First-principles data

[transition-state theory on r2SCAN+rVV10] otherwise H-covered Si(001)-2×1, reaction GeCl4(g) → GeCl3* + Cl* (dissociative adsorption; GeCl3 goes to the Si atom and Cl to the Ge atom) at neighbouring atoms of two dimers in one row (bare Si and bare Ge), 2.36 nm² cell (remark: this method missed its lab check on barriers; a lower path may exist): log10 of the reaction rate per free site in s⁻¹ from the gas at 1 Torr and 400 °C = 2.6, log10 of the reaction rate per free site in s⁻¹ from the gas at 1 Torr and 600 °C = 2.5, log10 of the reaction rate per free site in s⁻¹ from the gas at 1 Torr and 800 °C = 2.5, log10 of the reaction rate per free site in s⁻¹ from the gas at 1 Torr and 1000 °C = 2.5, base-10 logarithm of the rate constant (s⁻¹) at 400 °C, with the adsorbed state as the initial state = 11.0, base-10 logarithm of the rate constant (s⁻¹) at 600 °C, with the adsorbed state as the initial state = 11.4
[transition-state theory on HSE06-D3(BJ)//r2SCAN+rVV10 with a ωB97M-V cluster correction] hydroxylated α-cristobalite SiO2(101) (4.9 OH/nm², single silanols), etch step (*O)3Si(CH3) + H2O(g) → (*O)2Si(CH3)(OH) + *OH (H2O breaking the Si-O back bond), in-plane cell area of 1.63 nm² (remark: r2SCAN+rVV10 missed its lab check on barriers): log10 of the reaction rate per free site in s⁻¹ from the gas phase at 1 Torr and 25 °C = -24.0, log10 of the reaction rate per free site in s⁻¹ from the gas phase at 1 Torr and 250 °C = -12.9, log10 of the reaction rate per free site in s⁻¹ from the gas phase at 1 Torr and 600 °C = -6.8, log10 of the forward rate constant (s⁻¹) at 25 °C, starting from the adsorbed reactant = -22.5, log10 of the forward rate constant (s⁻¹) at 250 °C, starting from the adsorbed reactant = -7.9, log10 of the forward rate constant (s⁻¹) at 600 °C, starting from the adsorbed reactant = -0.1